r²SCAN predicts that the (110) surface of PbBi2O6 in P42/mnm has a surface energy γ of 0.44 J/m2.

r²SCAN predicts that the (210) surface of NbMo7 in Fm-3m has a surface energy γ of 1.82 J/m2.

r²SCAN predicts that the (011) surface plane of orthorhombic Mn-Fe-Ga compound MnFe14Ga in Cmmm has a surface energy γ of 2.20 J/m2.

r2SCAN+rVV10 gives the (11-20) surface plane of rhombohedral ordered Mg0.8Cd0.2Se in R3m a surface energy γ of 0.60 J/m2.

r²SCAN gives the (111) surface plane of tetragonal Si2BP in I-42d (remark: may be polar) a surface energy γ of 1.86 J/m2.

r²SCAN predicts that the (111) surface plane of orthorhombic Co2AlB2 (cobalt aluminum boride) in Cmmm has a surface energy γ of 1.63 J/m2.

r²SCAN gives the (100) surface plane of cubic Sc3ZrN4 (scandium zirconium nitride) in Pm-3m a surface energy γ of 1.47 J/m2.

r²SCAN gives the (011) surface plane of orthopyroxene MgGeO3 a surface energy γ of 1.24 J/m2.